Calculated properties

Sc5HfAg4 (P4/mmm) / r2SCAN / plasma energy 3.62 eV / Fermi-surface rms average of vF 3.60 ×10⁵ m/s / figure of merit ρ0λ 14.6 ×10⁻¹⁶ Ω m² / lowest plasma frequency ωp 2.19 eV / ħω_p (max) 4.16 eV / ρλ product along the best axis 11.5 ×10⁻¹⁶ Ω m²
monoclinic MgZn3Ga (P2_1/m) / r2SCAN / plasma energy 5.92 eV / Fermi-surface rms average of vF 9.98 ×10⁵ m/s / figure of merit ρ0λ 15.1 ×10⁻¹⁶ Ω m² / lowest plasma frequency ωp 5.02 eV / ħω_p (max) 7.15 eV / ρλ product along the best axis 10.7 ×10⁻¹⁶ Ω m²
tetragonal Ir3PtGa4 (P4/mmm) / r2SCAN / plasma energy 5.96 eV / Fermi-surface rms average of vF 9.62 ×10⁵ m/s / figure of merit ρ0λ 13.9 ×10⁻¹⁶ Ω m² / lowest plasma frequency ωp 5.60 eV / ħω_p (max) 6.63 eV / ρλ product along the best axis 11.5 ×10⁻¹⁶ Ω m²
tetragonal Pr2NiGa12 (P4/nbm) / r2SCAN / plasma energy 3.96 eV / Fermi-surface rms average of vF 6.89 ×10⁵ m/s / figure of merit ρ0λ 25.4 ×10⁻¹⁶ Ω m² / lowest plasma frequency ωp 2.43 eV / ħω_p (max) 4.53 eV / ρλ product along the best axis 20.0 ×10⁻¹⁶ Ω m²
orthorhombic CaPdBi3 (Amm2) / r2SCAN+rVV10 / plasma energy 3.89 eV / Fermi-surface rms average of vF 6.32 ×10⁵ m/s / figure of merit ρ0λ 22.8 ×10⁻¹⁶ Ω m² / lowest plasma frequency ωp 2.83 eV / ħω_p (max) 4.95 eV / ρλ product along the best axis 14.7 ×10⁻¹⁶ Ω m²
CoNi2Ir (P2/m) / r2SCAN / plasma energy 6.13 eV / Fermi-surface rms average of vF 4.22 ×10⁵ m/s / figure of merit ρ0λ 6.20 ×10⁻¹⁶ Ω m² / lowest plasma frequency ωp 5.30 eV / ħω_p (max) 7.11 eV / ρλ product along the best axis 4.61 ×10⁻¹⁶ Ω m²
hexagonal ScHf2B6 (P6/mmm) / r2SCAN / plasma energy 5.44 eV / Fermi-surface rms average of vF 8.60 ×10⁵ m/s / figure of merit ρ0λ 14.4 ×10⁻¹⁶ Ω m² / lowest plasma frequency ωp 5.18 eV / ħω_p (max) 5.57 eV / ρλ product along the best axis 13.6 ×10⁻¹⁶ Ω m²
monoclinic AuInGa3 (P2_1/m) / r2SCAN / plasma energy 6.37 eV / Fermi-surface rms average of vF 9.55 ×10⁵ m/s / figure of merit ρ0λ 12.3 ×10⁻¹⁶ Ω m² / lowest plasma frequency ωp 5.53 eV / ħω_p (max) 7.32 eV / ρλ product along the best axis 9.83 ×10⁻¹⁶ Ω m²